Simulation summary

Cl-substituted ZnSe (F-43m, Se-site dopant fraction 6.25%, dopant concentration 1.4×10²¹ cm⁻³) (periodic neutral impurities, r2SCAN lattice of the undoped host, spin-orbit coupling neglected) was studied in TASK on r²SCAN geometries (remark: not checked against measurements), where its electron Fermi energy (EF − Ec) from the unperturbed host band structure at the same carrier concentration equals 1.207 eV and its g(EF) of the undoped host in the rigid-band model at equal electron concentration equals 6.3e+21 per eV per cm³.

An O atom (neighbours Zn at 1.83 Å (which has 3 O), Zn at 1.89 Å (5 O), Zn at 1.94 Å (4 O); 3.22 Å from the defect) at an O vacancy (charge +2; the missing O was bonded to 4 Zn; nearest metals Zn at 2.3 Å, Zn at 2.7 Å, Zn at 2.8 Å, Zn at 3.4 Å and Zn at 3.7 Å) in amorphous gallium-zinc oxide (1:5 Ga:Zn) (1 eV line broadening, absolute energy scale set by the measured peak of ZnO) was studied in r²SCAN with a full core hole (remark: such values missed their lab check; a learned potential made the glass), where its photon energy at which the O K-edge absorption cross section first reaches 0.25 Mb equals 531.14 eV, its center of gravity of the O K-edge absorption from 528 to 548 eV equals 538.56 eV, its O K-edge XAS peak position (1st of 3 peaks) equals 535.0 eV, its O K-edge absorption peak energy (2nd of 3 peaks) equals 539.8 eV and its oxygen K-edge NEXAFS peak position (3rd peak out of 3) equals 544.9 eV.

Within r2SCAN meta-GGA, an O vacancy holding one H (charge -1; with two electrons trapped on metals) in amorphous gallium-zinc oxide (1:1 Ga:Zn) (remark: not checked against measurements; a learned potential made the glass; with the core hole its sign may differ; some sites may ionize in a larger cell; some sites aren't minima in HSE06; some sites include a lasting rearrangement of the glass) is found to have a scatter (1σ) of the initial-state O 1s binding-energy shift among 27 sites, each averaged over the O within 4 Å of the defect, relative to the same atoms without it of 0.10 eV.

Within r²SCAN+rVV10, the band of the torsion of OH bonded to Zr (one mode per cell) at the reacting site after the step Zr-O-H* + Hf(NMe2)4 → Zr-O-Hf(NMe2)3* + HNMe2 (earlier: ZrCl4 binds at O-H and loses Cl as HCl, then H2O replaces the grafted group's Cl with OH, releasing HCl (three times)) on (101) surface of α-cristobalite SiO2 with 4.9 Q³ silanols/nm² (1.6 nm² supercell) (remark: not checked against measurements; the product may have lower forms; less sure, as it couples to atoms that were held) is found to have an IR band intensity per simulation cell (electric field along the surface normal) of 69 km/mol.